Simulation summary

* Ta4ZrC4 (space group I4/m): N12 average volume per atom 12.2 Å³/atom
* FrCrF6 (space group R-3m, no. 166), in the ferromagnetic phase: r²SCAN average volume per atom 18.0 Å³/atom
* Ga2Se3S2 (space group Cm): rev-vdW-DF2 average volume per atom 23.4 Å³/atom
* LuPd5Ge2 (space group Immm, no. 71): PET-OMat-S (machine-learned potential) average volume per atom 17.2 Å³/atom